First-principles data

* Rb2TcCl2I4 (C2/m), (110) slab, 12.2 Å film: LDA calculated electronic band gap 0.00 eV